First-principles data

Compound & Space group & Theory & Calculated band-gap energy [eV] \\
\hline
rhombohedral Zn$_{3}$MnZr$_{2}$ & R$\bar{3}$m, #166 & optB86b-vdW & 0.00 \\